Simulation summary

RbCrCl3 in P-1 was studied in hybrid DFT (HSE06) (remark: not the ground state), where its theoretical widest gap near the Fermi level equals 3.266 eV, its theoretical gap between filled and empty levels equals 3.266 eV and its largest spin moment on one atom equals 3.606 μB. CaMg4Ag2 in P42/mnm was studied in DFT (r2SCAN), where its density of states within about 0.4 eV of the Fermi level equals 0.380 states/eV per atom. Within DFT-PBEsol, the (110) surface of HfNi2Te3 in C2/m (11.2 Å film) is found to have a density of states within about 0.2 eV of the Fermi level of 0.632 states/eV per atom. PdAu2In in I-4m2 was studied in optB88-vdW, where its density of states within about 0.4 eV of the Fermi level equals 0.363 states/eV per atom. Within DFT-PBEsol, a substitutional Ag impurity at the Fe site (Ag_Fe) in D019 Fe3Ga in P63/mmc (5.56% Ag substitution) is found to have a density of states within about 0.4 eV of the Fermi level of 0.772 states/eV per atom, a spin polarisation near the Fermi level of -19.09 %, a net spin moment of the cell of 36.74 μB and a largest spin moment on one atom of 2.295 μB. Within DFT (r2SCAN), ZrMn6GaSn5 in P-6m2 is found to have a density of states within about 0.4 eV of the Fermi level of 0.649 states/eV per atom, a spin polarisation near the Fermi level of -39.95 % and a largest spin moment on one atom of 3.709 μB. Within hybrid DFT (HSE06), the iron monoaluminide (001) surface in Imma (12.3 Å thin film) (remark: doubtful: the cells may be in different spin or electronic states, so their differences needn't come from the stated change) is found to have a density of states within about 0.2 eV of the Fermi level of 0.218 states/eV per atom, a spin polarisation near the Fermi level of -1.74 % and a largest spin moment on one atom of 2.996 μB. Within hybrid DFT (HSE06), the (100) surface of Zn2GaPN4 in I-4 (11.1 Å film) (remark: doubtful: it includes the strain energy of another functional's geometry) is found to have a surface energy of 2.89 J/m². The (11-20) surface of Cd3Zn2SeTe4 in R3m (8.8 Å film) was studied in hybrid DFT (HSE06), where its mean distance to the nearest neighbour equals 2.640 Å, its distance between the film's outermost nuclei equals 7.483 Å and its shortest distance between two atoms equals 2.595 Å. Within r2SCAN+D3(BJ)-ATM, a substitutional Zn impurity at the Nb site (Zn_Nb) (12-fold site) in Nb5Te4 in I4/m (substituted fraction x = 1/25) is found to have a density of states within about 0.4 eV of the Fermi level of 0.459 states/eV per atom. A (100)-oriented film of Rb3NiO2 (~9 Å thick, outermost Rb replaced by K) was studied in DFT-PBEsol (remark: doubtful), where its net magnetic moment equals 0.17 μB per atom. A substitutional Ir impurity at the Ge site (Ir_Ge) in Hf3Ge2 in P4/mbm (substituted fraction x = 1/12) was studied in rev-vdW-DF2 (remark: doubtful: it includes the strain energy of another functional's geometry), where its substitution energy equals 0.12 eV. Within BEEF-vdW, a (110)-oriented film of Ni4Zn (approximately 12 Å thick, {210} in cubic notation, with platinum replacing the outermost nickel) is found to have a work function of 5.21 eV. Within hybrid DFT (HSE06), the Li3CuCl4 (11-20) surface in R3m (3.8 Å thin film) is found to have a mean distance to the nearest neighbour of 2.195 Å, a distance between the film's outermost nuclei of 2.358 Å and a shortest distance between two atoms of 2.119 Å. Within DFT (LDA), a sheet of HfZr2Se3Te3 in Cm (1 layer) is found to have a density of states within about 0.2 eV of the Fermi level of 0.222 states/eV per atom. Within r2SCAN+D3(BJ)-ATM, the LiBa2RuO6 (110) surface in Fm-3m (8.5 Å thin film) is found to have a net magnetic moment of 0.10 μB per atom.